DFT results

[r²SCAN+rVV10] bare Ru(0001), band of the C-C stretch of CH bonded to two C and Co (mixed with the bend of CH bonded to two C and Co; the higher in wavenumber of 2 such; 2 modes per cell) at the reacting site after the step CoCp(CO)2 → Co(C5H5)(CO)* + CO*, 1.0 nm² cell (remark: such values missed their lab check in r2SCAN+rVV10; the product may have lower forms): intensity-weighted centroid of the harmonic frequencies = 1370 cm^-1, harmonic freq. (deuterated, H → D) = 1338 cm^-1